First-principles data

amorphous In-Ga oxide (In:Ga = 1:1), H atom (of a hydroxyl; nearest O at 0.977 and 2.13 Å; its O has Ga at 2.06 Å (which has 5 O), In at 2.24 Å (4 O), In at 2.30 Å (5 O)) at interstitial H (charge -1; as a hydroxyl; nearest metals Ga at 2.6 Å, In at 2.7 Å, In at 2.9 Å, In at 2.9 Å and Ga at 2.9 Å) by LAK on r2SCAN geometries (remark: such values missed their lab check, which had only other elements; a learned potential made the glass; metals trap two of the electrons, and in HSE06 such forms are almost never as stable as charge +1) → C_Q (e²qQ/h) of ²H 0.261 MHz, quadrupolar asymmetry parameter ηQ 0.03
amorphous Ga2O3, H atom (neighbours Ga at 1.62 Å (which has 4 O), Ga at 1.90 Å (5 O); nearest O at 2.44 and 2.44 Å) at interstitial H (charge -1; as H on metal; nearest metals Ga at 1.6 Å, Ga at 1.9 Å, Ga at 2.9 Å, Ga at 3.0 Å and Ga at 3.4 Å) by r2SCAN meta-GGA (remark: such values missed their lab check, which had only other elements; a learned potential made the glass; usually not the lowest form at this charge; includes a lasting rearrangement of the glass) → C_Q (e²qQ/h) of ²H 0.083 MHz, quadrupolar asymmetry parameter ηQ 0.10
amorphous In-Ga-Zn oxide (In:Ga:Zn = 10:1:1), H atom (neighbours In at 1.80 Å (which has 4 O), In at 2.12 Å (5 O); nearest O at 2.27 and 2.66 Å) at an O vacancy with one H 3.1 Å away (charge -1; as H on metal; the missing O was bonded to 4 In; the metals nearest to the vacant site are In at 1.7 Å, In at 1.9 Å, In at 2.2 Å, In at 3.1 Å and In at 3.7 Å) by r2SCAN meta-GGA (remark: such values missed their lab check, which had only other elements; a learned potential made the glass; it may ionize in a larger cell; metals trap two of the electrons, and in HSE06 such forms are almost never as stable as charge +1) → C_Q (e²qQ/h) of ²H 0.064 MHz, quadrupolar asymmetry parameter ηQ 0.10
non-crystalline In-Ga oxide of metal composition In:Ga = 1:2, H atom (neighbours Ga at 1.60 Å (which has 3 O), In at 2.05 Å (5 O), Ga at 2.12 Å (4 O); nearest O at 2.47 and 2.47 Å) at an O vacancy holding one H (charge +1; as H on metal; the missing O was bonded to 1 In and 2 Ga; nearest metals Ga at 1.8 Å, Ga at 1.9 Å, In at 2.1 Å, Ga at 3.0 Å and Ga at 3.3 Å) by LAK on r2SCAN geometries (remark: such values missed their lab check, which had only other elements; a learned potential made the glass) → C_Q (e²qQ/h) of ²H 0.077 MHz, quadrupolar asymmetry parameter ηQ 0.47
amorphous indium gallium zinc oxide with an atomic ratio of In:Ga:Zn = 1:4:1, H atom (neighbours Ga at 1.71 Å (which has 3 O), Ga at 1.80 Å (3 O); nearest O at 2.64 and 2.80 Å) at an O vacancy holding one H (charge +1; as H on metal; the missing O was bonded to 2 Ga and 1 Zn; nearest metals Ga at 1.9 Å, Ga at 1.9 Å, Zn at 2.3 Å, Zn at 3.6 Å and Zn at 3.7 Å) by r2SCAN meta-GGA (remark: such values missed their lab check, which had only other elements; a learned potential made the glass) → C_Q (e²qQ/h) of ²H 0.071 MHz, quadrupolar asymmetry parameter ηQ 0.24
amorphous indium gallium zinc oxide with an atomic ratio of In:Ga:Zn = 2:3:1, H atom (neighbours Ga at 1.62 Å (which has 3 O), In at 1.98 Å (5 O); nearest O at 2.77 and 2.77 Å) at an O vacancy holding one H (charge +1; as H on metal; the missing O was bonded to 1 In and 2 Ga; nearest metals Ga at 1.8 Å, In at 1.9 Å, Ga at 2.8 Å, Ga at 3.3 Å and Ga at 3.4 Å) by LAK on r2SCAN geometries (remark: such values missed their lab check, which had only other elements; a learned potential made the glass) → C_Q (e²qQ/h) of ²H 0.081 MHz, quadrupolar asymmetry parameter ηQ 0.21
amorphous Ga-Zn oxide (Ga:Zn = 1:2), H atom (of a hydroxyl; nearest O at 0.972 and 1.85 Å; its O has Zn at 1.87 Å (which has 4 O), Zn at 1.93 Å (4 O)) at interstitial H (charge +1; as a hydroxyl; nearest metals Zn at 2.4 Å, Zn at 2.5 Å, Ga at 2.6 Å, Zn at 2.7 Å and Ga at 3.4 Å) by LAK on r2SCAN geometries (remark: such values missed their lab check, which had only other elements; a learned potential made the glass; includes a lasting rearrangement of the glass) → C_Q (e²qQ/h) of ²H 0.266 MHz, quadrupolar asymmetry parameter ηQ 0.06
non-crystalline In-Zn oxide of metal composition In:Zn = 2:1, H atom (neighbours In at 1.87 Å (which has 5 O), In at 1.92 Å (4 O); nearest O at 2.59 and 2.59 Å) at interstitial H (charge -1; as H on metal; nearest metals In at 1.9 Å, In at 1.9 Å, In at 2.5 Å, In at 3.1 Å and In at 3.4 Å) by r2SCAN meta-GGA (remark: such values missed their lab check, which had only other elements; a learned potential made the glass; the structure isn't a minimum in HSE06; usually not the lowest form at this charge; includes a lasting rearrangement of the glass) → C_Q (e²qQ/h) of ²H -0.037 MHz, quadrupolar asymmetry parameter ηQ 0.79
amorphous In-Zn oxide (In:Zn = 1:3), H atom (neighbours Zn at 1.76 Å (which has 4 O), Zn at 1.78 Å (4 O), In at 2.34 Å (5 O); nearest O at 2.77 and 2.77 Å) at an O vacancy holding one H (charge +1; as H on metal; the missing O was bonded to 1 In and 3 Zn; nearest metals Zn at 1.8 Å, Zn at 2.0 Å, In at 2.4 Å, Zn at 2.5 Å and Zn at 3.0 Å) by LAK on r2SCAN geometries (remark: such values missed their lab check, which had only other elements; a learned potential made the glass) → C_Q (e²qQ/h) of ²H -0.030 MHz, quadrupolar asymmetry parameter ηQ 0.78
non-crystalline In-Zn oxide of metal composition In:Zn = 5:1, H atom (neighbours In at 1.84 Å (which has 4 O), In at 2.18 Å (4 O); nearest O at 2.62 and 2.73 Å) at an O vacancy holding one H (charge -1; as H on metal; the missing O was bonded to 4 In; nearest metals In at 1.7 Å, In at 2.4 Å, In at 2.4 Å, In at 2.8 Å and Zn at 3.4 Å) by r2SCAN meta-GGA (remark: such values missed their lab check, which had only other elements; a learned potential made the glass; metals trap two of the electrons, and in HSE06 such forms are almost never as stable as charge +1) → C_Q (e²qQ/h) of ²H 0.046 MHz, quadrupolar asymmetry parameter ηQ 0.27
amorphous indium gallium zinc oxide with an atomic ratio of In:Ga:Zn = 1:3:6, H atom (of a hydroxyl; nearest O at 0.990 and 1.81 Å; its O has In at 2.10 Å (which has 5 O), Zn at 2.26 Å (5 O), In at 2.28 Å (5 O)) at an O vacancy holding two H (charge +2; as one H on metal and a hydroxyl; the missing O was bonded to 3 In and 1 Zn; nearest metals In at 2.2 Å, In at 2.4 Å, Zn at 2.5 Å, In at 3.1 Å and In at 3.2 Å) by HSE06 on r2SCAN geometries (remark: such values missed their lab check, which had only other elements; a learned potential made the glass) → C_Q (e²qQ/h) of ²H 0.224 MHz, quadrupolar asymmetry parameter ηQ 0.02
amorphous indium gallium zinc oxide with an atomic ratio of In:Ga:Zn = 2:1:3, H atom (neighbours Zn at 1.62 Å (which has 3 O), In at 1.89 Å (5 O); nearest O at 2.24 and 2.34 Å) at interstitial H (charge -1; as H on metal; nearest metals Zn at 1.6 Å, In at 1.9 Å, Zn at 2.4 Å, Zn at 2.5 Å and Ga at 2.9 Å) by HSE06 on r2SCAN geometries (remark: such values missed their lab check, which had only other elements; a learned potential made the glass; usually not the lowest form at this charge) → C_Q (e²qQ/h) of ²H 0.052 MHz, quadrupolar asymmetry parameter ηQ 0.69
amorphous InGaZnO4 of low density (5.53 g/cm³), H atom (neighbours Zn at 1.59 Å (which has 3 O); nearest O at 2.62 and 2.79 Å; H at 1.83 Å) at two interstitial H from a split H2 (charge 0; as one H on metal and a hydroxyl; the metals nearest to either H are Zn at 1.6 Å, Ga at 2.4 Å, Zn at 2.5 Å, Ga at 2.6 Å and Zn at 2.7 Å) by r2SCAN meta-GGA (remark: such values missed their lab check, which had only other elements; a learned potential made the glass) → C_Q (e²qQ/h) of ²H 0.060 MHz, quadrupolar asymmetry parameter ηQ 0.14
non-crystalline Ga-Zn oxide of metal composition Ga:Zn = 2:1, H atom (neighbours Ga at 1.69 Å (which has 4 O), Zn at 2.02 Å (3 O), Ga at 2.10 Å (4 O); nearest O at 2.43 and 2.45 Å) at an O vacancy with one H 2.0 Å away (charge -1; as H on metal; the missing O was bonded to 2 Ga and 2 Zn; the metals nearest to the vacant site are Ga at 1.5 Å, Zn at 1.6 Å, Ga at 2.0 Å, Zn at 2.7 Å and Zn at 2.8 Å) by HSE06 on r2SCAN geometries (remark: such values missed their lab check, which had only other elements; a learned potential made the glass; metals trap two of the electrons) → C_Q (e²qQ/h) of ²H 0.040 MHz, quadrupolar asymmetry parameter ηQ 0.39
non-crystalline In-Ga oxide of metal composition In:Ga = 1:5, H atom (neighbours Ga at 1.54 Å (which has 3 O), In at 2.43 Å (3 O); nearest O at 2.62 and 2.68 Å) at an O vacancy holding one H (charge -1; as H on metal; the missing O was bonded to 1 In and 2 Ga; nearest metals In at 1.8 Å, Ga at 2.0 Å, Ga at 2.2 Å, Ga at 3.3 Å and Ga at 3.5 Å) by r2SCAN meta-GGA (remark: such values missed their lab check, which had only other elements; a learned potential made the glass; metals trap two of the electrons, and in HSE06 such forms are almost never as stable as charge +1) → C_Q (e²qQ/h) of ²H 0.081 MHz, quadrupolar asymmetry parameter ηQ 0.12
non-crystalline Ga-Zn oxide of metal composition Ga:Zn = 1:1, H atom (of a hydroxyl; nearest O at 0.974 and 1.81 Å; its O has Zn at 1.96 Å (which has 4 O), Zn at 2.01 Å (4 O), Zn at 2.09 Å (4 O)) at an O vacancy holding two H (charge +2; as one H on metal and a hydroxyl; the missing O was bonded to 2 Ga and 1 Zn; nearest metals Ga at 1.8 Å, Zn at 2.2 Å, Ga at 2.9 Å, Zn at 3.1 Å and Ga at 3.2 Å) by HSE06 on r2SCAN geometries (remark: such values missed their lab check, which had only other elements; a learned potential made the glass) → C_Q (e²qQ/h) of ²H 0.264 MHz, quadrupolar asymmetry parameter ηQ 0.05
non-crystalline Ga-Zn oxide of metal composition Ga:Zn = 1:5, H atom (neighbours Ga at 1.74 Å (which has 3 O), Ga at 1.74 Å (3 O); nearest O at 2.64 and 2.65 Å) at an O vacancy holding one H (charge +1; as H on metal; the missing O was bonded to 2 Ga and 1 Zn; nearest metals Ga at 1.9 Å, Ga at 2.0 Å, Zn at 2.6 Å, Zn at 3.0 Å and Zn at 3.4 Å) by r2SCAN meta-GGA (remark: such values missed their lab check, which had only other elements; a learned potential made the glass) → C_Q (e²qQ/h) of ²H 0.058 MHz, quadrupolar asymmetry parameter ηQ 0.45
amorphous indium gallium zinc oxide with an atomic ratio of In:Ga:Zn = 1:2:1, H atom (of a hydroxyl; nearest O at 0.994 and 1.67 Å; its O has In at 2.20 Å (which has 5 O), In at 2.20 Å (6 O), Ga at 2.29 Å (5 O)) at interstitial H (charge -1; as a hydroxyl; nearest metals In at 2.6 Å, In at 2.6 Å, Ga at 2.7 Å, Ga at 2.8 Å and Ga at 3.0 Å) by LAK on r2SCAN geometries (remark: such values missed their lab check, which had only other elements; a learned potential made the glass; metals trap two of the electrons, and in HSE06 such forms are almost never as stable as charge +1; includes a lasting rearrangement of the glass) → C_Q (e²qQ/h) of ²H 0.203 MHz, quadrupolar asymmetry parameter ηQ 0.09
amorphous In-Ga-Zn oxide (In:Ga:Zn = 1:1:2), H atom (of a hydroxyl; nearest O at 0.966 and 2.97 Å; its O has Zn at 2.04 Å (which has 4 O), Zn at 2.07 Å (4 O), In at 2.36 Å (5 O)) at an O vacancy holding two H (charge +2; as one H on metal and a hydroxyl; the missing O was bonded to 1 In, 1 Ga and 2 Zn; nearest metals Zn at 2.0 Å, Zn at 2.0 Å, In at 2.2 Å, Ga at 2.4 Å and Zn at 3.4 Å) by LAK on r2SCAN geometries (remark: such values missed their lab check, which had only other elements; a learned potential made the glass) → C_Q (e²qQ/h) of ²H 0.308 MHz, quadrupolar asymmetry parameter ηQ 0.01
amorphous indium gallium zinc oxide with an atomic ratio of In:Ga:Zn = 5:1:6, H atom (of a hydroxyl; nearest O at 0.970 and 2.19 Å; its O has Zn at 2.04 Å (which has 4 O), Zn at 2.22 Å (5 O), In at 2.52 Å (6 O)) at interstitial H (charge +1; as a hydroxyl; nearest metals Zn at 2.4 Å, Ga at 2.6 Å, Zn at 2.6 Å, Zn at 2.7 Å and In at 2.8 Å) by LAK on r2SCAN geometries (remark: such values missed their lab check, which had only other elements; a learned potential made the glass) → C_Q (e²qQ/h) of ²H 0.289 MHz, quadrupolar asymmetry parameter ηQ 0.03
non-crystalline In-Ga oxide of metal composition In:Ga = 2:1, H atom (neighbours In at 1.95 Å (which has 5 O), In at 1.97 Å (5 O); nearest O at 2.59 and 2.67 Å) at an O vacancy holding one H (charge +1; as H on metal; the missing O was bonded to 4 In; nearest metals In at 2.2 Å, In at 2.2 Å, In at 2.5 Å, In at 2.6 Å and Ga at 3.6 Å) by r2SCAN meta-GGA (remark: such values missed their lab check, which had only other elements; a learned potential made the glass) → C_Q (e²qQ/h) of ²H -0.031 MHz, quadrupolar asymmetry parameter ηQ 0.85
amorphous In-Zn oxide (In:Zn = 1:5), H atom (neighbours Zn at 1.68 Å (which has 3 O), In at 2.19 Å (4 O); nearest O at 2.73 and 2.93 Å) at an O vacancy holding two H (charge 0; as two H on metals; the missing O was bonded to 2 In and 2 Zn; nearest metals Zn at 1.9 Å, In at 2.2 Å, In at 2.5 Å, Zn at 2.7 Å and Zn at 3.6 Å) by HSE06 on r2SCAN geometries (remark: such values missed their lab check, which had only other elements; a learned potential made the glass) → C_Q (e²qQ/h) of ²H 0.049 MHz, quadrupolar asymmetry parameter ηQ 0.32
amorphous indium gallium zinc oxide with an atomic ratio of In:Ga:Zn = 3:2:1, H atom (neighbours Ga at 1.57 Å (which has 3 O), Zn at 1.82 Å (4 O); nearest O at 2.29 and 2.56 Å) at interstitial H (charge -1; as H on metal; nearest metals Ga at 1.6 Å, Zn at 1.8 Å, Ga at 2.9 Å, Ga at 3.2 Å and In at 3.4 Å) by r2SCAN meta-GGA (remark: such values missed their lab check, which had only other elements; a learned potential made the glass; usually not the lowest form at this charge) → C_Q (e²qQ/h) of ²H 0.079 MHz, quadrupolar asymmetry parameter ηQ 0.30
non-crystalline Ga-Zn oxide of metal composition Ga:Zn = 5:1, H atom (neighbours Ga at 1.56 Å (which has 3 O); nearest O at 2.43 and 2.48 Å) at an O vacancy holding one H (charge +1; as H on metal; the missing O was bonded to 3 Ga; nearest metals Ga at 1.7 Å, Ga at 2.3 Å, Ga at 2.5 Å, Ga at 2.9 Å and Ga at 3.3 Å) by HSE06 on r2SCAN geometries (remark: such values missed their lab check, which had only other elements; a learned potential made the glass) → C_Q (e²qQ/h) of ²H 0.076 MHz, quadrupolar asymmetry parameter ηQ 0.18
amorphous indium gallium zinc oxide with an atomic ratio of In:Ga:Zn = 1:3:2, H atom (neighbours In at 1.79 Å (which has 4 O), Zn at 2.11 Å (4 O); nearest O at 2.52 and 2.66 Å) at an O vacancy with one H 2.5 Å away (charge -1; as H on metal; the missing O was bonded to 2 In, 1 Ga and 1 Zn; the metals nearest to the vacant site are In at 1.8 Å, In at 1.9 Å, Ga at 2.3 Å, Zn at 2.5 Å and Zn at 3.7 Å) by r2SCAN meta-GGA (remark: such values missed their lab check, which had only other elements; a learned potential made the glass; metals trap two of the electrons, and in HSE06 such forms are almost never as stable as charge +1) → C_Q (e²qQ/h) of ²H 0.047 MHz, quadrupolar asymmetry parameter ηQ 0.27
amorphous In-Zn oxide (In:Zn = 1:1), H atom (of a hydroxyl; nearest O at 0.980 and 1.84 Å; its O has Zn at 2.03 Å (which has 4 O), In at 2.22 Å (6 O), In at 2.41 Å (5 O)) at interstitial H (charge +1; as a hydroxyl; nearest metals In at 2.4 Å, Zn at 2.4 Å, In at 2.7 Å, Zn at 2.7 Å and In at 2.7 Å) by LAK on r2SCAN geometries (remark: such values missed their lab check, which had only other elements; a learned potential made the glass) → C_Q (e²qQ/h) of ²H 0.251 MHz, quadrupolar asymmetry parameter ηQ 0.04
non-crystalline In-Zn oxide of metal composition In:Zn = 1:2, H atom (neighbours Zn at 1.65 Å (which has 4 O), Zn at 1.81 Å (4 O); nearest O at 2.42 and 2.65 Å) at interstitial H (charge -1; as H on metal; nearest metals Zn at 1.7 Å, Zn at 1.8 Å, In at 2.9 Å, Zn at 3.0 Å and Zn at 3.2 Å) by LAK on r2SCAN geometries (remark: such values missed their lab check, which had only other elements; a learned potential made the glass; usually not the lowest form at this charge) → C_Q (e²qQ/h) of ²H 0.054 MHz, quadrupolar asymmetry parameter ηQ 0.37
amorphous indium gallium zinc oxide with an atomic ratio of In:Ga:Zn = 4:2:3, H atom (neighbours In at 1.76 Å (which has 4 O); nearest O at 2.73 and 2.87 Å) at an O vacancy holding one H (charge -1; as H on metal; the missing O was bonded to 1 In, 1 Ga and 2 Zn; nearest metals Ga at 1.7 Å, Zn at 1.9 Å, Zn at 1.9 Å, In at 2.6 Å and Ga at 3.2 Å) by LAK on r2SCAN geometries (remark: such values missed their lab check, which had only other elements; a learned potential made the glass; metals trap two of the electrons, and in HSE06 such forms are almost never as stable as charge +1) → C_Q (e²qQ/h) of ²H 0.061 MHz, quadrupolar asymmetry parameter ηQ 0.13
amorphous indium gallium zinc oxide with an atomic ratio of In:Ga:Zn = 3:1:2, H atom (neighbours Zn at 1.84 Å (which has 3 O), Zn at 1.88 Å (3 O), In at 2.08 Å (5 O); nearest O at 2.89 and 3.02 Å) at an O vacancy holding two H (charge +2; as one H on metal and a hydroxyl; the missing O was bonded to 1 In and 2 Zn; nearest metals Zn at 1.9 Å, Zn at 2.0 Å, In at 2.1 Å, In at 3.3 Å and Ga at 3.4 Å) by HSE06 on r2SCAN geometries (remark: such values missed their lab check, which had only other elements; a learned potential made the glass) → C_Q (e²qQ/h) of ²H -0.032 MHz, quadrupolar asymmetry parameter ηQ 0.44
non-crystalline In-Ga oxide of metal composition In:Ga = 3:1, H atom (neighbours In at 1.85 Å (which has 5 O), In at 1.97 Å (4 O); nearest O at 2.83 and 2.89 Å) at an O vacancy holding one H (charge -1; as H on metal; the missing O was bonded to 3 In and 1 Ga; nearest metals In at 2.1 Å, In at 2.2 Å, Ga at 2.5 Å, In at 2.7 Å and In at 3.6 Å) by HSE06 on r2SCAN geometries (remark: such values missed their lab check, which had only other elements; a learned potential made the glass; it may ionize in a larger cell; metals trap two of the electrons, and in HSE06 such forms are almost never as stable as charge +1) → C_Q (e²qQ/h) of ²H 0.066 MHz, quadrupolar asymmetry parameter ηQ 0.13
amorphous In2O3, H atom (of a hydroxyl; nearest O at 0.967 and 2.27 Å; its O has In at 2.23 Å (which has 7 O), In at 2.24 Å (6 O), In at 2.52 Å (5 O)) at interstitial H (charge -1; as a hydroxyl; nearest metals In at 2.5 Å, In at 2.7 Å, In at 2.9 Å, In at 2.9 Å and In at 3.1 Å) by LAK on r2SCAN geometries (remark: such values missed their lab check, which had only other elements; a learned potential made the glass; the structure isn't a minimum in HSE06; it may ionize in a larger cell; metals trap two of the electrons, and in HSE06 such forms are almost never as stable as charge +1) → C_Q (e²qQ/h) of ²H 0.304 MHz, quadrupolar asymmetry parameter ηQ 0.02
amorphous indium gallium zinc oxide with an atomic ratio of In:Ga:Zn = 2:1:2, H atom (neighbours Zn at 1.62 Å (which has 3 O), Zn at 1.66 Å (3 O); nearest O at 2.46 and 2.78 Å) at an O vacancy holding two H (charge 0; as two H on metals; the missing O was bonded to 2 In and 1 Zn; nearest metals Zn at 2.0 Å, In at 2.1 Å, Zn at 2.9 Å, In at 3.1 Å and Zn at 3.4 Å) by LAK on r2SCAN geometries (remark: such values missed their lab check, which had only other elements; a learned potential made the glass; includes a lasting rearrangement of the glass) → C_Q (e²qQ/h) of ²H 0.059 MHz, quadrupolar asymmetry parameter ηQ 0.77